According to r²SCAN, monoclinic TmNbO4 has a Nb-site Vzz of -9.71 ×10²¹ V/m², an electric field gradient asymmetry η at the niobium nucleus of 0.61, an unsigned quadrupole coupling constant (QCC) of Nb of 75.2 MHz and a highest NQR transition frequency for Nb of 12.1 MHz. At the r²SCAN level, Zr3Ti2Pt3 (space group P63/mcm) shows a calculated band-gap energy (incl. SOC) of 0.00 eV. At the r²SCAN level, Zr2NbIn (space group P4/mmm) shows a spectral reflectance R(λ) at 450 nm of 55 %, a spectral reflectance R(λ) at 550 nm of 55 %, a spectral reflectance R(λ) at 633 nm of 58 % and a spectral reflectance R(λ) at 650 nm of 58 %. At the r²SCAN level, BaNi3Ga2 (space group C2/m) shows a C_abs/V of a small sphere in water (400–700 nm) of 25 μm²/μm³ and a C_abs/V of a small sphere in water (700–1350 nm) of 6.2 μm²/μm³. At the r²SCAN level, SrNiRhSn2 (space group P4/nmm) shows an interband part of Im ε(ω) at a photon energy of 0.5 eV of 53, an interband part of Im ε(ω) at a photon energy of 0.75 eV of 50, an interband part of Im ε(ω) at a photon energy of 1 eV of 37, an interband part of Im ε(ω) at a photon energy of 1.25 eV of 30, an interband part of Im ε(ω) at a photon energy of 1.5 eV of 24 and an interband part of Im ε(ω) at a photon energy of 2 eV of 12. According to r²SCAN, Ba2CeAg5S6 (space group C2/m) has an average electron effective mass of 1.10 m_e. According to r²SCAN, Mg2RhIr (space group Cm) has a V/N of 15.3 Å^3/atom. At the r2SCAN+rVV10 level, Rb2SrSn2S4 (space group C2/m) shows a nearest-neighbour Sn–S distance of 2.50 angstrom, a nearest-neighbour Sr–S distance of 2.94 angstrom and a nearest-neighbour Rb–S distance of 3.27 angstrom.